Formula; Symmetry; Case; Theory; Remark; Result
SiH8; I-4m2; at 1 GPa; r2SCAN+D3(BJ); -; lowest optical phonon at the zone centre (negative if imaginary) 58.26 cm⁻¹
In3Ga4BN8; P3m1; -; PET-OMAD-S (machine-learned potential); -; lowest optical phonon at the zone centre (negative if imaginary) -118.5 cm⁻¹
BaSbO₃; C2/m, no. 12; -; DFT (PBEsol); -; "lowest optical phonon at the zone centre (negative if imaginary) 27.24 cm⁻¹; mean electronic relative permittivity 7.174; long-wavelength refractive index (mean over directions) 2.678"
CoNi₃; Pmmn, no. 59; -; EAM (force field); -; lowest optical phonon at the zone centre (negative if imaginary) 134.5 cm⁻¹
IrSn₄; P3₁21, no. 152; -; DFT (PBEsol); -; lowest optical phonon at the zone centre (negative if imaginary) 61.61 cm⁻¹
MnCo₂Ga₃; P4/mmm, no. 123; -; PET-OMat-S (machine-learned potential); -; lowest optical phonon at the zone centre (negative if imaginary) 101.7 cm⁻¹
Ca₃NiVO₆; R-3c, no. 167; -; MACE-MPA-0 (machine-learned potential); -; lowest optical phonon at the zone centre (negative if imaginary) 89.80 cm⁻¹
AgAu₂AsS₄; Pmn2₁, no. 31; -; MACE-MPA-0 (machine-learned potential); -; lowest optical phonon at the zone centre (negative if imaginary) 22.03 cm⁻¹
Rh₂Ni₃; Immm, no. 71; -; PET-OMat-S (machine-learned potential); -; lowest optical phonon at the zone centre (negative if imaginary) 104.5 cm⁻¹
BaCdAsF; P4/nmm, no. 129; on the lattice of BaCdSbF; r2SCAN meta-GGA; -; lowest optical phonon at the zone centre (negative if imaginary) 36.50 cm⁻¹
IrPt₆Ag₃; P3m1, no. 156; -; MACE-MPA-0 (machine-learned potential); -; lowest optical phonon at the zone centre (negative if imaginary) 13.03 cm⁻¹
CoNi₄; I4/mmm, no. 139; -; SevenNet-l3i5 (machine-learned potential); -; lowest optical phonon at the zone centre (negative if imaginary) 127.6 cm⁻¹
Mn₆WFe; Amm2, no. 38; -; DFT (PBEsol); doubtful; lowest optical phonon at the zone centre (negative if imaginary) 76.27 cm⁻¹
AlBNSb; P3m1; -; PET-MAD-S 1.6 (machine-learned potential); -; lowest optical phonon at the zone centre (negative if imaginary) -79.72 cm⁻¹
HfSi6C3Ge4; Cm; -; SevenNet-0 (machine-learned potential); -; lowest optical phonon at the zone centre (negative if imaginary) 40.42 cm⁻¹
YCo2Al2; I4/mmm; -; DFT (PBEsol); -; lowest optical phonon at the zone centre (negative if imaginary) 143.4 cm⁻¹